First-principles data

InGaZnO₄ in the amorphous phase, O atom (neighbours Ga at 1.89 Å (which has 4 O), Zn at 2.00 Å (4 O), Zn at 2.12 Å (4 O), Zn at 2.13 Å (4 O); 2.41 Å from the defect) at an O vacancy (charge 0; the missing O was bonded to 1 In and 3 Zn; nearest metals In at 1.5 Å, Zn at 2.0 Å, Zn at 2.1 Å, Zn at 2.2 Å and Ga at 3.9 Å), 1 eV broadening, energy scale calibrated to ZnO's measured peak / LAK with a full core hole on r2SCAN geometries (remark: not checked against measurements; a learned potential made the glass) / peak cross-section of the O K-edge absorption (1st of 2 peaks) 1.38 Mb / peak cross-section of the O K-edge absorption (2nd of 2 peaks) 0.44 Mb